Calculated properties

Within TASK, Sr2ScAgO4 (No. 123) (with the lattice vectors of Ba2ScAgO4) is found to have a calculated energy gap of 3.28 eV.

Within HSE06, MgIn2HfO6 (No. 146) (-4.5% axial strain in the [11-20] direction) is found to have a calculated lowest direct bandgap of 4.234 eV, a strain-induced change in total energy of 15.55 meV per atom and a stress along the uniaxial loading direction (positive for tension) of -8.712 GPa.